DFT results

polar Pca2_1 HfO2(111) slab between the (0001) faces of two ruthenium electrodes shorted together, 6 cation planes thick, hcp Ru strained to fit the film, abrupt single-domain model, polarization counted from cubic fluorite, polarized from bottom to top, with one O vacancy just above cation plane 1 from the bottom (by its place in the cubic fluorite), on a site that is threefold in the bulk, one per 45 Å², neutral cell / LDA on r²SCAN+rVV10 geometries (remark: not checked against measurements; the vacancy moved to another sort of site, and these values are for that one) / uncorrected vacancy formation energy referenced to O2 at 0 K 3.93 eV
w-AlN(0001) parallel-plate capacitor (WSi2(110) plates, shorted, V = 0), 8 cation planes thick, tetragonal WSi2 strained to fit the film, abrupt single-domain model, polarized from bottom to top, with one N vacancy in the outermost layer at the top interface, one per 75 Å², neutral cell / r²SCAN+rVV10 (remark: not checked against measurements; an electrode reconstructed) / uncorrected vacancy formation energy referenced to N2 at 0 K 3.66 eV / number of electrons donated by the defect to the bottom electrode's own atoms (Bader analysis) 0.02 / number of electrons accepted from the defect by the atoms of the top electrode itself, from Bader charge analysis 0.27